DFT results

formula  space group  case  theory  remark  result
galena (PbS)  Fm-3m, cubic  -1% biaxial strain in the (111) plane  GGA-PBEsol  -  lowest Γ-point phonon frequency excluding acoustic modes (imaginary reported as negative) 71.06 cm^-1
ZrHfO  P3m1, trigonal  -  r2SCAN+D3(BJ)  -  V/N 15.5 A^3/atom
Zr₄Si₄Se₃S  I4mm, tetragonal  -  mBJ  -  calculated band gap 0.00 eV
Ag4SiGeTe6  Cm  -  r2SCAN+rVV10  -  excess enthalpy over a mechanical mixture of Imm2 Ag₂GeTe₃ and Imm2 Ag₂SiTe₃ -1.148 meV/atom
Ag₂Pt₃PdS₆  C2/m, monoclinic  -  r2SCAN+SOC  -  excess enthalpy over a mechanical mixture of P-3m1 Pd₂AgS₃ and P-3m1 Pt₂AgS₃ -6.247 meV/atom
PdAu2Zn2  R-3m  -1.5% biaxial strain in the (0001) plane, other dimensions held  r²SCAN  -  lowest Γ-point phonon frequency excluding acoustic modes (imaginary reported as negative) 100.8 cm^-1
Zn₃S₂Se  Immm, orthorhombic  -  WC  -  calculated band gap 0.00 eV
Ca4Si2Se7S  Pm  -  PET-OMAD-S+D3(BJ) (machine-learned potential)  -  V/N 23.2 A^3/atom
ZrPtZnIn  Imm2  -  HSE06  -  V/N 17.9 A^3/atom
AlCuAu  P3m1, trigonal  -  MACE-MPA-0 (machine-learned potential)  -  lowest Γ-point phonon frequency excluding acoustic modes (imaginary reported as negative) 80.06 cm^-1
HfFeIrZn  F-43m  -  LDA  -  C12 186.4 GPa; C44 103.8 GPa; maximum local spin moment 0.709 Bohr magnetons; polycrystalline Poisson's ratio ν (Hill average) 0.345; longitudinal wave speed cL in a polycrystal 4.648 km s⁻¹; isotropic aggregate VS 2.258 km s⁻¹
Ga₄B₂As₃Sb₃  P3m1, trigonal  +0.5% biaxial strain in the (0001) plane  MACE-MPA-0 (machine-learned potential)  without LO-TO splitting  highest optical phonon frequency at Γ 442 cm^-1
Ta₃ZrC₄  Pm-3m, cubic  -  HSE06  -  mean density of states in a window of roughly ±0.2 eV centred on EF 0.267 states/eV per atom
Co₆TiZr₂Sc₃  Cmmm, orthorhombic  -1.2% biaxial strain in the (001) plane  r²SCAN  doubtful  net magnetic moment μ 0.29 μB/atom
CrB-type YGe  -  -  MS-B86bl  -  mean density of states in a window of roughly ±0.2 eV centred on EF 0.480 states/eV per atom; ⟨vF⟩ 4.835 10⁵ m/s
NiFe₂Nb  P4/mmm, tetragonal  at 2.5 GPa  r²SCAN  -  mean density of states in a window of roughly ±0.2 eV centred on EF 0.492 states/eV per atom; ⟨vF⟩ 3.796 10⁵ m/s; spin polarisation of the electronic states near the Fermi level -90.41 %; maximum local spin moment 2.068 Bohr magnetons
ordered AlP₀.₂Sb₀.₈  R3m, rhombohedral  -  r²SCAN  -  effective mass of electrons 0.18 m_e
Ga₂Fe₂YC  P4/mmm, tetragonal  -  MACE-MPA-0 (machine-learned potential)  -  C44 76.17 GPa; polycrystalline Poisson's ratio ν (Hill average) 0.256; longitudinal wave speed cL in a polycrystal 5.868 km s⁻¹; isotropic aggregate VS 3.362 km s⁻¹; Debye temperature from elastic constants 463.0 K
Ca6Se3S2  C2/m  -  LDA  -  V/N 25.3 A^3/atom
ReW₂TaP₄  P-6m2, hexagonal  -  r2SCAN+SOC  -  mean density of states in a window of roughly ±0.2 eV centred on EF 0.442 states/eV per atom
Ir4Cu  I4/m  -  r2SCAN+D3(BJ)  -  calculated band gap 0.00 eV
In2Ga2AsP2Sb  P2  -  r²SCAN  -  V/N 25.7 A^3/atom
Sc2B3C  Imm2  -  PET-OMAD-S (machine-learned potential)  without LO-TO splitting  highest optical phonon frequency at Γ 878 cm^-1
CsClF₆  R-3, rhombohedral  -  GGA-PBEsol  -  polycrystalline shear modulus in the Voigt-Reuss-Hill approximation 4.98 GPa; Young's modulus (Voigt–Reuss–Hill average) 12.85 GPa; C11 17.53 GPa; C12 5.17 GPa; C13 4.76 GPa